Simulation summary

Compound  Case  Method  Remark  Core-level Hf 4f7/2 binding-energy shift (relative to the substrate's own line) [eV]
amorphous HfO2 with 6.7 F atoms/nm²  surface Hf atom (bonded to 5 O and F, and to N of the adsorbate; 3.3 Å below the adsorbate-free surface's top heavy atom) beside intact adsorbed SiMe3(NMe2), coverage 0.84 per nm²  HSE06 ΔSCF on r²SCAN+rVV10 geometries  its lab check passed, but had no case like this; one small patch, and a learned potential made the glass; the surface is metastable, as it has a lower form; less sure for a transition metal in a compound  0.67